First-principles data

According to r2SCAN with HSE06 band edges, a Cl dopant on a N site in silicon carbodiimide nitride (space group Aea2, orthorhombic) (on the 8b site with 1 C neighbours at a mean 1.21 Å, with chemical potentials relative to the elements of -1.2 eV for Cl and 0 eV for N) (remark: the host itself is unstable; the chemical potentials are unsure; not converged with the cell's size; not checked against measurements) has a formation energy with Fermi level at valence band top (charge +2) of 1.45 eV, a formation energy with Fermi level at valence band top (charge +1) of 2.22 eV, a formation energy with Fermi level at valence band top (charge 0) of 2.37 eV and a formation energy with Fermi level in mid gap of 2.37 eV.
At the harmonic transition-state theory on rev-vdW-DF2 level, the reaction Ru(dmpd)2* → Ru(CH3C(CH)CHC(CH2)CH3)(dmpd)* + H* on Ru(0001) precovered with 5.0 H per nm² (1.59 nm² cell, dmpd: 2,4-dimethylpentadienyl) (remark: this method missed its lab check on clean surfaces' barriers; the search may have missed a lower arrangement of the layer; the barrier may be too low, as DFT didn't follow the whole path; no saddle, as the path falls straight to the products; may be too fast, as any rise to the separated fragments isn't counted) shows a log10 of the forward rate constant in s⁻¹ (200 °C) of 13.0, a log10 of the forward rate constant in s⁻¹ (300 °C) of 13.1 and a log10 of the forward rate constant in s⁻¹ (400 °C) of 13.1.
At the ωB97X-D3(BJ) level, an intermediate of the gas-phase reaction Al(CH3CH(CH3)O)(CH3)2 + cyclo[OSiH2OSiH2OSiH2] → Al(OSiH2OSiH2OSiH2OCH(CH3)2)(CH3)2 (singlet, with both the old and the new bonds; second reactant: a molecular model of a siloxane ring of three Si; surface modeled: silica) shows an entropy at 298 K and 1 bar relative to the separated reactants of -198.6 J/(mol K) and a total Hirshfeld charge on the first reactant's atoms of 0.05 e.
According to r²SCAN, an O atom (bonded to 3 Zn; to 4 Zn without the defect; 3.87 Å from the defect) at interstitial H (charge -1; as a hydroxyl; nearest metals Ga at 2.3 Å, Zn at 2.4 Å, Zn at 2.5 Å, Zn at 2.6 Å and Zn at 2.6 Å) in amorphous phase of In-Ga-Zn-O with 1:3:6 cation stoichiometry (remark: such values missed their lab check; a learned potential made the glass; metals trap two of the electrons, and in HSE06 such forms are almost never as stable as charge +1; includes a lasting rearrangement of the glass) has a quadrupole coupling C_Q of ¹⁷O of -1.81 MHz and a field-gradient asymmetry η of 0.28.